Relaxed structures from a DFT study of an adlayer of MeCp on Ir(100)

They can include metastable forms and reference structures, such as a clean host or a free molecule. Learned potentials proposed many of the starting structures, and made any amorphous part.

A slab (C12H14Ir125), relaxed in rev-vdW-DF2 with the first 75 atoms held:
151
Lattice="13.643 0 0 0 13.643 0 0 0 27.5" pbc="T T F"
Ir 0 0 6
Ir 2.729 0 6
Ir 5.457 0 6
Ir 8.186 0 6
Ir 10.914 0 6
Ir 0 2.729 6
Ir 2.729 2.729 6
Ir 5.457 2.729 6
Ir 8.186 2.729 6
Ir 10.914 2.729 6
Ir 0 5.457 6
Ir 2.729 5.457 6
Ir 5.457 5.457 6
Ir 8.186 5.457 6
Ir 10.914 5.457 6
Ir 0 8.186 6
Ir 2.729 8.186 6
Ir 5.457 8.186 6
Ir 8.186 8.186 6
Ir 10.914 8.186 6
Ir 0 10.914 6
Ir 2.729 10.914 6
Ir 5.457 10.914 6
Ir 8.186 10.914 6
Ir 10.914 10.914 6
Ir 1.364 1.364 7.929
Ir 4.093 1.364 7.929
Ir 6.822 1.364 7.929
Ir 9.55 1.364 7.929
Ir 12.279 1.364 7.929
Ir 1.364 4.093 7.929
Ir 4.093 4.093 7.929
Ir 6.822 4.093 7.929
Ir 9.55 4.093 7.929
Ir 12.279 4.093 7.929
Ir 1.364 6.822 7.929
Ir 4.093 6.822 7.929
Ir 6.822 6.822 7.929
Ir 9.55 6.822 7.929
Ir 12.279 6.822 7.929
Ir 1.364 9.55 7.929
Ir 4.093 9.55 7.929
Ir 6.822 9.55 7.929
Ir 9.55 9.55 7.929
Ir 12.279 9.55 7.929
Ir 1.364 12.279 7.929
Ir 4.093 12.279 7.929
Ir 6.822 12.279 7.929
Ir 9.55 12.279 7.929
Ir 12.279 12.279 7.929
Ir 0 0 9.859
Ir 2.729 0 9.859
Ir 5.457 0 9.859
Ir 8.186 0 9.859
Ir 10.914 0 9.859
Ir 0 2.729 9.859
Ir 2.729 2.729 9.859
Ir 5.457 2.729 9.859
Ir 8.186 2.729 9.859
Ir 10.914 2.729 9.859
Ir 0 5.457 9.859
Ir 2.729 5.457 9.859
Ir 5.457 5.457 9.859
Ir 8.186 5.457 9.859
Ir 10.914 5.457 9.859
Ir 0 8.186 9.859
Ir 2.729 8.186 9.859
Ir 5.457 8.186 9.859
Ir 8.186 8.186 9.859
Ir 10.914 8.186 9.859
Ir 0 10.914 9.859
Ir 2.729 10.914 9.859
Ir 5.457 10.914 9.859
Ir 8.186 10.914 9.859
Ir 10.914 10.914 9.859
Ir 1.365 1.36 11.806
Ir 4.086 1.362 11.803
Ir 6.818 1.364 11.802
Ir 9.549 1.37 11.798
Ir 12.277 1.365 11.804
Ir 1.366 4.087 11.802
Ir 4.094 4.088 11.818
Ir 6.819 4.091 11.832
Ir 9.533 4.107 11.827
Ir 12.274 4.088 11.801
Ir 1.365 6.822 11.812
Ir 4.095 6.813 11.81
Ir 6.827 6.811 11.801
Ir 9.546 6.825 11.834
Ir 12.281 6.821 11.812
Ir 1.366 9.551 11.825
Ir 4.094 9.551 11.811
Ir 6.821 9.552 11.813
Ir 9.552 9.553 11.821
Ir 12.289 9.561 11.797
Ir 1.349 12.265 11.83
Ir 4.087 12.281 11.803
Ir 6.82 12.282 11.802
Ir 9.55 12.284 11.812
Ir 12.274 12.28 11.829
Ir 2.727 -0.001 13.631
Ir 8.185 0.001 13.626
Ir 10.907 0.026 13.629
Ir 13.641 0.03 13.627
Ir 0 2.73 13.626
Ir 2.727 2.726 13.629
Ir 5.45 2.701 13.628
Ir 8.185 2.696 13.628
Ir 10.911 2.73 13.629
Ir 0.002 5.435 13.623
Ir 10.943 5.442 13.628
Ir 2.708 5.456 13.625
Ir 2.739 8.18 13.629
Ir 2.76 10.913 13.628
Ir 5.457 10.932 13.628
Ir 8.169 10.934 13.626
Ir 5.454 13.641 13.626
Ir 8.221 5.433 13.739
Ir 5.432 5.463 13.677
Ir 5.468 8.172 13.665
Ir 8.159 8.199 13.665
Ir 10.951 8.201 13.666
Ir 13.637 8.17 13.667
Ir 0.033 10.948 13.741
Ir 10.899 10.907 13.669
C 6.049 7.556 15.642
C 11.568 8.79 15.638
C 5.763 6.075 15.715
C 7.544 7.734 15.666
C 13.062 8.56 15.705
C 11.333 10.276 15.673
C 7.081 5.405 15.761
C 8.136 6.379 15.763
C 0.036 9.909 15.764
C 12.66 10.917 15.775
H 7.188 4.39 16.144
H 9.116 6.201 16.208
H 1.037 10.054 16.172
H 12.794 11.919 16.183
H 5.46 8.2 16.31
H 10.961 8.176 16.32
H 7.951 8.536 16.295
H 10.51 10.662 16.285
H 3.715 6.091 16.405
H 13.105 6.522 16.436
H 4.526 4.515 16.586
C 4.671 5.603 16.649
H 1.016 7.378 16.583
C 13.569 7.497 16.656
H 4.936 5.863 17.691
H 13.314 7.776 17.696

A slab (C12H14Ir125), relaxed in rev-vdW-DF2 with the first 75 atoms held:
151
Lattice="13.643 0 0 0 13.643 0 0 0 27.5" pbc="T T F"
Ir 0 0 6
Ir 2.729 0 6
Ir 5.457 0 6
Ir 8.186 0 6
Ir 10.914 0 6
Ir 0 2.729 6
Ir 2.729 2.729 6
Ir 5.457 2.729 6
Ir 8.186 2.729 6
Ir 10.914 2.729 6
Ir 0 5.457 6
Ir 2.729 5.457 6
Ir 5.457 5.457 6
Ir 8.186 5.457 6
Ir 10.914 5.457 6
Ir 0 8.186 6
Ir 2.729 8.186 6
Ir 5.457 8.186 6
Ir 8.186 8.186 6
Ir 10.914 8.186 6
Ir 0 10.914 6
Ir 2.729 10.914 6
Ir 5.457 10.914 6
Ir 8.186 10.914 6
Ir 10.914 10.914 6
Ir 1.364 1.364 7.929
Ir 4.093 1.364 7.929
Ir 6.822 1.364 7.929
Ir 9.55 1.364 7.929
Ir 12.279 1.364 7.929
Ir 1.364 4.093 7.929
Ir 4.093 4.093 7.929
Ir 6.822 4.093 7.929
Ir 9.55 4.093 7.929
Ir 12.279 4.093 7.929
Ir 1.364 6.822 7.929
Ir 4.093 6.822 7.929
Ir 6.822 6.822 7.929
Ir 9.55 6.822 7.929
Ir 12.279 6.822 7.929
Ir 1.364 9.55 7.929
Ir 4.093 9.55 7.929
Ir 6.822 9.55 7.929
Ir 9.55 9.55 7.929
Ir 12.279 9.55 7.929
Ir 1.364 12.279 7.929
Ir 4.093 12.279 7.929
Ir 6.822 12.279 7.929
Ir 9.55 12.279 7.929
Ir 12.279 12.279 7.929
Ir 0 0 9.859
Ir 2.729 0 9.859
Ir 5.457 0 9.859
Ir 8.186 0 9.859
Ir 10.914 0 9.859
Ir 0 2.729 9.859
Ir 2.729 2.729 9.859
Ir 5.457 2.729 9.859
Ir 8.186 2.729 9.859
Ir 10.914 2.729 9.859
Ir 0 5.457 9.859
Ir 2.729 5.457 9.859
Ir 5.457 5.457 9.859
Ir 8.186 5.457 9.859
Ir 10.914 5.457 9.859
Ir 0 8.186 9.859
Ir 2.729 8.186 9.859
Ir 5.457 8.186 9.859
Ir 8.186 8.186 9.859
Ir 10.914 8.186 9.859
Ir 0 10.914 9.859
Ir 2.729 10.914 9.859
Ir 5.457 10.914 9.859
Ir 8.186 10.914 9.859
Ir 10.914 10.914 9.859
Ir 1.375 1.361 11.8
Ir 4.094 1.369 11.832
Ir 6.822 1.366 11.803
Ir 9.547 1.362 11.804
Ir 12.274 1.364 11.814
Ir 1.37 4.096 11.812
Ir 4.095 4.093 11.817
Ir 6.821 4.098 11.802
Ir 9.545 4.091 11.8
Ir 12.275 4.092 11.81
Ir 1.347 6.842 11.825
Ir 4.094 6.82 11.801
Ir 6.822 6.822 11.807
Ir 9.546 6.819 11.817
Ir 12.272 6.823 11.823
Ir 9.544 9.55 11.818
Ir 12.281 9.538 11.798
Ir 1.364 9.554 11.825
Ir 4.097 9.554 11.8
Ir 6.821 9.55 11.805
Ir 1.364 12.283 11.831
Ir 4.084 12.3 11.821
Ir 6.821 12.277 11.803
Ir 9.547 12.277 11.815
Ir 12.278 12.274 11.821
Ir 5.49 0.001 13.627
Ir 10.896 0.013 13.629
Ir 5.484 2.736 13.628
Ir 8.186 2.731 13.627
Ir 10.896 2.73 13.628
Ir -0.001 5.441 13.622
Ir 10.906 5.432 13.626
Ir 2.729 5.481 13.624
Ir 5.458 5.458 13.629
Ir 8.184 5.455 13.63
Ir 2.759 8.187 13.626
Ir 5.455 8.186 13.626
Ir 8.167 8.184 13.627
Ir 2.756 10.893 13.626
Ir 5.457 10.918 13.628
Ir 8.168 10.915 13.63
Ir 8.187 13.641 13.627
Ir 13.63 0.028 13.662
Ir 0.013 2.72 13.665
Ir 2.723 2.755 13.675
Ir 10.903 8.191 13.664
Ir 10.924 10.895 13.669
Ir 13.631 10.914 13.664
Ir 2.757 13.61 13.739
Ir 0.02 8.145 13.757
C 0.633 2.133 15.638
C 11.529 10.259 15.637
C 0.452 0.639 15.664
C 2.115 2.416 15.712
C 11.382 8.76 15.673
C 13.003 10.549 15.675
C 1.806 0.045 15.764
C 2.782 1.097 15.762
C 12.746 8.177 15.825
C 0.054 9.256 15.783
H 3.797 0.988 16.147
H 12.35 6.092 16.231
H 1.07 9.172 16.168
H 1.984 12.707 16.208
H 13.291 0.238 16.293
H 13.635 2.722 16.31
H 10.58 8.344 16.296
H 10.881 10.839 16.307
H 13.355 11.393 16.279
H 2.107 4.466 16.4
C 2.589 3.507 16.648
H 3.677 3.648 16.589
H 0.379 6.608 16.593
C 12.969 6.919 16.617
H 2.323 3.244 17.689
H 12.678 7.099 17.668

A slab (C18H21Ir125), relaxed in rev-vdW-DF2 with the first 75 atoms held:
164
Lattice="13.643 0 0 0 13.643 0 0 0 27.5" pbc="T T F"
Ir 0 0 6
Ir 2.729 0 6
Ir 5.457 0 6
Ir 8.186 0 6
Ir 10.914 0 6
Ir 0 2.729 6
Ir 2.729 2.729 6
Ir 5.457 2.729 6
Ir 8.186 2.729 6
Ir 10.914 2.729 6
Ir 0 5.457 6
Ir 2.729 5.457 6
Ir 5.457 5.457 6
Ir 8.186 5.457 6
Ir 10.914 5.457 6
Ir 0 8.186 6
Ir 2.729 8.186 6
Ir 5.457 8.186 6
Ir 8.186 8.186 6
Ir 10.914 8.186 6
Ir 0 10.914 6
Ir 2.729 10.914 6
Ir 5.457 10.914 6
Ir 8.186 10.914 6
Ir 10.914 10.914 6
Ir 1.364 1.364 7.929
Ir 4.093 1.364 7.929
Ir 6.822 1.364 7.929
Ir 9.55 1.364 7.929
Ir 12.279 1.364 7.929
Ir 1.364 4.093 7.929
Ir 4.093 4.093 7.929
Ir 6.822 4.093 7.929
Ir 9.55 4.093 7.929
Ir 12.279 4.093 7.929
Ir 1.364 6.822 7.929
Ir 4.093 6.822 7.929
Ir 6.822 6.822 7.929
Ir 9.55 6.822 7.929
Ir 12.279 6.822 7.929
Ir 1.364 9.55 7.929
Ir 4.093 9.55 7.929
Ir 6.822 9.55 7.929
Ir 9.55 9.55 7.929
Ir 12.279 9.55 7.929
Ir 1.364 12.279 7.929
Ir 4.093 12.279 7.929
Ir 6.822 12.279 7.929
Ir 9.55 12.279 7.929
Ir 12.279 12.279 7.929
Ir 0 0 9.859
Ir 2.729 0 9.859
Ir 5.457 0 9.859
Ir 8.186 0 9.859
Ir 10.914 0 9.859
Ir 0 2.729 9.859
Ir 2.729 2.729 9.859
Ir 5.457 2.729 9.859
Ir 8.186 2.729 9.859
Ir 10.914 2.729 9.859
Ir 0 5.457 9.859
Ir 2.729 5.457 9.859
Ir 5.457 5.457 9.859
Ir 8.186 5.457 9.859
Ir 10.914 5.457 9.859
Ir 0 8.186 9.859
Ir 2.729 8.186 9.859
Ir 5.457 8.186 9.859
Ir 8.186 8.186 9.859
Ir 10.914 8.186 9.859
Ir 0 10.914 9.859
Ir 2.729 10.914 9.859
Ir 5.457 10.914 9.859
Ir 8.186 10.914 9.859
Ir 10.914 10.914 9.859
Ir 1.385 1.352 11.844
Ir 4.096 1.357 11.828
Ir 6.823 1.362 11.806
Ir 9.559 1.361 11.797
Ir 12.299 1.381 11.825
Ir 1.355 4.082 11.798
Ir 4.094 4.093 11.819
Ir 6.83 4.093 11.805
Ir 9.554 4.093 11.807
Ir 12.283 4.087 11.82
Ir 1.357 6.821 11.805
Ir 4.095 6.819 11.817
Ir 6.831 6.829 11.798
Ir 9.548 6.825 11.82
Ir 12.276 6.819 11.806
Ir 6.817 9.546 11.832
Ir 9.533 9.536 11.825
Ir 1.362 9.555 11.806
Ir 4.094 9.553 11.816
Ir 12.268 9.551 11.792
Ir 1.363 12.275 11.823
Ir 4.086 12.285 11.791
Ir 6.825 12.28 11.812
Ir 9.554 12.274 11.801
Ir 12.274 12.283 11.799
Ir 8.207 0.003 13.623
Ir 10.914 0.002 13.627
Ir 5.48 2.733 13.628
Ir 8.188 2.708 13.621
Ir 10.886 2.73 13.625
Ir 10.914 5.457 13.626
Ir 2.71 8.182 13.619
Ir 10.944 8.184 13.625
Ir 13.641 8.208 13.619
Ir 8.201 10.942 13.628
Ir 10.914 10.912 13.627
Ir 13.614 10.907 13.624
Ir 13.617 13.616 13.626
Ir 2.702 0.009 13.746
Ir 2.749 2.765 13.669
Ir 8.181 5.438 13.665
Ir 0.004 5.477 13.663
Ir 2.694 5.454 13.662
Ir 5.491 5.466 13.666
Ir 5.441 8.158 13.668
Ir 8.218 8.221 13.746
Ir 2.736 10.893 13.666
Ir 5.441 10.942 13.663
Ir 5.475 13.631 13.667
Ir 13.613 2.695 13.751
C 2.058 4.884 15.632
C 6.122 6.05 15.636
C 4.815 11.498 15.637
C 2.295 3.397 15.666
C 0.564 5.111 15.703
C 7.615 5.811 15.705
C 5.897 7.539 15.667
C 3.322 11.253 15.701
C 5.035 12.986 15.671
C 0.967 2.754 15.776
C 13.591 3.762 15.769
C 8.241 7.156 15.766
C 7.23 8.172 15.771
C 2.692 12.596 15.76
C 3.702 13.613 15.773
H 3.566 0.961 16.203
H 0.83 1.76 16.203
H 12.589 3.617 16.173
H 9.245 7.294 16.168
H 7.374 9.167 16.193
H 1.688 12.722 16.167
H 3.114 3.039 16.303
H 5.511 5.441 16.318
H 2.665 5.499 16.312
H 5.088 7.918 16.302
H 5.431 10.895 16.32
H 5.855 13.375 16.286
H 7.645 3.772 16.431
H 0.52 7.152 16.422
H 3.225 9.203 16.399
H 9.204 4.616 16.583
H 12.611 6.296 16.583
H 1.715 10.112 16.61
C 8.114 4.743 16.655
C 0.059 6.178 16.651
C 2.811 10.191 16.652
H 7.859 5.02 17.695
H 0.321 5.907 17.692
H 3.108 10.44 17.688

A slab (C18H21Ir125), relaxed in rev-vdW-DF2 with the first 75 atoms held:
164
Lattice="13.643 0 0 0 13.643 0 0 0 27.5" pbc="T T F"
Ir 0 0 6
Ir 2.729 0 6
Ir 5.457 0 6
Ir 8.186 0 6
Ir 10.914 0 6
Ir 0 2.729 6
Ir 2.729 2.729 6
Ir 5.457 2.729 6
Ir 8.186 2.729 6
Ir 10.914 2.729 6
Ir 0 5.457 6
Ir 2.729 5.457 6
Ir 5.457 5.457 6
Ir 8.186 5.457 6
Ir 10.914 5.457 6
Ir 0 8.186 6
Ir 2.729 8.186 6
Ir 5.457 8.186 6
Ir 8.186 8.186 6
Ir 10.914 8.186 6
Ir 0 10.914 6
Ir 2.729 10.914 6
Ir 5.457 10.914 6
Ir 8.186 10.914 6
Ir 10.914 10.914 6
Ir 1.364 1.364 7.929
Ir 4.093 1.364 7.929
Ir 6.822 1.364 7.929
Ir 9.55 1.364 7.929
Ir 12.279 1.364 7.929
Ir 1.364 4.093 7.929
Ir 4.093 4.093 7.929
Ir 6.822 4.093 7.929
Ir 9.55 4.093 7.929
Ir 12.279 4.093 7.929
Ir 1.364 6.822 7.929
Ir 4.093 6.822 7.929
Ir 6.822 6.822 7.929
Ir 9.55 6.822 7.929
Ir 12.279 6.822 7.929
Ir 1.364 9.55 7.929
Ir 4.093 9.55 7.929
Ir 6.822 9.55 7.929
Ir 9.55 9.55 7.929
Ir 12.279 9.55 7.929
Ir 1.364 12.279 7.929
Ir 4.093 12.279 7.929
Ir 6.822 12.279 7.929
Ir 9.55 12.279 7.929
Ir 12.279 12.279 7.929
Ir 0 0 9.859
Ir 2.729 0 9.859
Ir 5.457 0 9.859
Ir 8.186 0 9.859
Ir 10.914 0 9.859
Ir 0 2.729 9.859
Ir 2.729 2.729 9.859
Ir 5.457 2.729 9.859
Ir 8.186 2.729 9.859
Ir 10.914 2.729 9.859
Ir 0 5.457 9.859
Ir 2.729 5.457 9.859
Ir 5.457 5.457 9.859
Ir 8.186 5.457 9.859
Ir 10.914 5.457 9.859
Ir 0 8.186 9.859
Ir 2.729 8.186 9.859
Ir 5.457 8.186 9.859
Ir 8.186 8.186 9.859
Ir 10.914 8.186 9.859
Ir 0 10.914 9.859
Ir 2.729 10.914 9.859
Ir 5.457 10.914 9.859
Ir 8.186 10.914 9.859
Ir 10.914 10.914 9.859
Ir 1.361 1.368 11.8
Ir 4.092 1.362 11.794
Ir 6.826 1.356 11.819
Ir 9.546 1.372 11.796
Ir 12.286 1.367 11.814
Ir 1.381 4.109 11.823
Ir 4.098 4.094 11.822
Ir 6.831 4.068 11.828
Ir 9.552 4.089 11.813
Ir 12.287 4.094 11.806
Ir 1.367 6.822 11.819
Ir 4.087 6.81 11.798
Ir 6.816 6.815 11.816
Ir 9.553 6.828 11.809
Ir 12.272 6.843 11.814
Ir 6.816 9.548 11.823
Ir 9.558 9.546 11.797
Ir 1.362 9.553 11.806
Ir 4.09 9.55 11.812
Ir 12.279 9.563 11.823
Ir 1.363 12.284 11.795
Ir 4.092 12.274 11.795
Ir 6.82 12.278 11.822
Ir 9.549 12.276 11.822
Ir 12.278 12.279 11.828
Ir 0.02 0.001 13.63
Ir 0.021 2.734 13.626
Ir 2.73 2.699 13.623
Ir 5.432 2.699 13.627
Ir 8.2 5.464 13.617
Ir 10.92 5.45 13.616
Ir 13.614 5.463 13.625
Ir 0.008 8.19 13.627
Ir 0.031 10.921 13.629
Ir 2.726 10.933 13.624
Ir 5.439 10.931 13.631
Ir 2.728 13.641 13.623
Ir 5.433 13.636 13.628
Ir 8.196 -0.001 13.664
Ir 10.905 0.038 13.662
Ir 10.934 2.723 13.662
Ir 8.151 2.76 13.746
Ir 2.693 5.428 13.737
Ir 5.479 5.46 13.675
Ir 10.933 8.147 13.742
Ir 2.737 8.199 13.661
Ir 5.426 8.169 13.664
Ir 8.196 8.189 13.658
Ir 8.188 10.88 13.666
Ir 10.913 10.929 13.676
C 10.314 0.666 15.632
C 4.841 7.544 15.636
C 8.775 10.254 15.639
C 8.83 0.416 15.67
C 10.529 2.163 15.697
C 5.104 6.055 15.705
C 3.35 7.745 15.668
C 8.703 8.747 15.662
C 10.229 10.616 15.686
C 8.175 1.735 15.78
C 9.171 2.765 15.763
C 3.771 5.409 15.76
C 2.738 6.404 15.77
C 10.101 8.229 15.798
C 10.989 9.368 15.769
H 12.018 9.333 16.125
H 7.17 1.851 16.185
H 9.018 3.76 16.182
H 3.647 4.399 16.151
H 9.833 6.137 16.237
H 1.744 6.247 16.19
H 10.941 0.073 16.315
H 5.434 8.175 16.316
H 7.942 8.298 16.314
H 2.95 8.56 16.283
H 8.094 10.789 16.316
H 10.556 11.483 16.268
H 8.451 13.235 16.286
H 12.56 2.212 16.445
H 7.151 6.004 16.408
H 11.701 3.765 16.58
H 6.269 4.473 16.622
H 11.461 6.756 16.616
C 10.391 7.006 16.625
C 11.584 2.675 16.657
C 6.172 5.568 16.662
H 11.297 2.422 17.695
H 5.915 5.86 17.698
H 10.075 7.182 17.671

A slab (C18H21Ir125), relaxed in rev-vdW-DF2 with the first 75 atoms held:
164
Lattice="13.643 0 0 0 13.643 0 0 0 27.5" pbc="T T F"
Ir 0 0 6
Ir 2.729 0 6
Ir 5.457 0 6
Ir 8.186 0 6
Ir 10.914 0 6
Ir 0 2.729 6
Ir 2.729 2.729 6
Ir 5.457 2.729 6
Ir 8.186 2.729 6
Ir 10.914 2.729 6
Ir 0 5.457 6
Ir 2.729 5.457 6
Ir 5.457 5.457 6
Ir 8.186 5.457 6
Ir 10.914 5.457 6
Ir 0 8.186 6
Ir 2.729 8.186 6
Ir 5.457 8.186 6
Ir 8.186 8.186 6
Ir 10.914 8.186 6
Ir 0 10.914 6
Ir 2.729 10.914 6
Ir 5.457 10.914 6
Ir 8.186 10.914 6
Ir 10.914 10.914 6
Ir 1.364 1.364 7.929
Ir 4.093 1.364 7.929
Ir 6.822 1.364 7.929
Ir 9.55 1.364 7.929
Ir 12.279 1.364 7.929
Ir 1.364 4.093 7.929
Ir 4.093 4.093 7.929
Ir 6.822 4.093 7.929
Ir 9.55 4.093 7.929
Ir 12.279 4.093 7.929
Ir 1.364 6.822 7.929
Ir 4.093 6.822 7.929
Ir 6.822 6.822 7.929
Ir 9.55 6.822 7.929
Ir 12.279 6.822 7.929
Ir 1.364 9.55 7.929
Ir 4.093 9.55 7.929
Ir 6.822 9.55 7.929
Ir 9.55 9.55 7.929
Ir 12.279 9.55 7.929
Ir 1.364 12.279 7.929
Ir 4.093 12.279 7.929
Ir 6.822 12.279 7.929
Ir 9.55 12.279 7.929
Ir 12.279 12.279 7.929
Ir 0 0 9.859
Ir 2.729 0 9.859
Ir 5.457 0 9.859
Ir 8.186 0 9.859
Ir 10.914 0 9.859
Ir 0 2.729 9.859
Ir 2.729 2.729 9.859
Ir 5.457 2.729 9.859
Ir 8.186 2.729 9.859
Ir 10.914 2.729 9.859
Ir 0 5.457 9.859
Ir 2.729 5.457 9.859
Ir 5.457 5.457 9.859
Ir 8.186 5.457 9.859
Ir 10.914 5.457 9.859
Ir 0 8.186 9.859
Ir 2.729 8.186 9.859
Ir 5.457 8.186 9.859
Ir 8.186 8.186 9.859
Ir 10.914 8.186 9.859
Ir 0 10.914 9.859
Ir 2.729 10.914 9.859
Ir 5.457 10.914 9.859
Ir 8.186 10.914 9.859
Ir 10.914 10.914 9.859
Ir 1.373 1.371 11.82
Ir 4.094 1.361 11.808
Ir 6.82 1.36 11.808
Ir 9.559 1.36 11.803
Ir 12.3 1.378 11.834
Ir 1.358 4.086 11.799
Ir 4.092 4.091 11.821
Ir 6.819 4.092 11.807
Ir 9.549 4.097 11.802
Ir 12.285 4.091 11.815
Ir 1.361 6.824 11.811
Ir 4.089 6.822 11.825
Ir 6.822 6.827 11.796
Ir 9.544 6.824 11.817
Ir 12.28 6.825 11.806
Ir 1.362 9.549 11.796
Ir 6.815 9.544 11.832
Ir 9.529 9.541 11.843
Ir 4.092 9.55 11.808
Ir 12.258 9.573 11.821
Ir 1.365 12.281 11.795
Ir 4.094 12.278 11.793
Ir 6.821 12.277 11.813
Ir 9.561 12.271 11.799
Ir 12.275 12.283 11.823
Ir 5.44 0 13.628
Ir 5.476 2.709 13.625
Ir 8.187 2.721 13.617
Ir 10.886 2.753 13.62
Ir 10.917 5.457 13.625
Ir 2.709 8.205 13.627
Ir 10.939 8.158 13.625
Ir 13.639 8.209 13.623
Ir 0.03 10.916 13.623
Ir 2.73 10.915 13.623
Ir 5.434 10.935 13.629
Ir 0.029 13.62 13.627
Ir 2.735 13.621 13.627
Ir 10.914 0.027 13.672
Ir 2.749 2.74 13.668
Ir 13.612 2.695 13.747
Ir 2.695 5.447 13.665
Ir 8.176 5.432 13.667
Ir 0.009 5.474 13.663
Ir 5.483 5.464 13.663
Ir 5.438 8.173 13.673
Ir 8.211 8.195 13.747
Ir 10.94 10.883 13.745
Ir 8.168 10.951 13.666
Ir 8.202 13.638 13.66
C 2.069 4.857 15.635
C 6.09 6.034 15.638
C 8.835 13.074 15.634
C 2.317 3.374 15.672
C 0.573 5.075 15.701
C 7.578 5.772 15.706
C 5.886 7.525 15.67
C 8.62 11.585 15.665
C 10.324 13.324 15.705
C 0.997 2.721 15.776
C 13.611 3.718 15.765
C 8.225 7.105 15.763
C 7.229 8.137 15.77
C 9.959 10.96 15.769
C 10.961 11.986 15.762
H 0.878 1.716 16.182
H 12.612 3.57 16.18
H 9.234 7.221 16.16
H 7.378 9.122 16.211
H 10.112 9.971 16.205
H 11.97 11.856 16.155
H 8.209 0.037 16.304
H 3.146 2.997 16.282
H 5.466 5.432 16.314
H 2.671 5.481 16.314
H 5.077 7.924 16.293
H 7.806 11.215 16.299
H 10.354 1.725 16.409
H 7.588 3.728 16.41
H 0.515 7.109 16.442
H 11.908 0.867 16.596
H 9.154 4.56 16.579
C 8.064 4.692 16.648
H 12.61 6.241 16.583
C 10.816 0.754 16.653
C 0.059 6.13 16.658
H 10.543 0.491 17.693
H 7.805 4.961 17.69
H 0.316 5.848 17.697
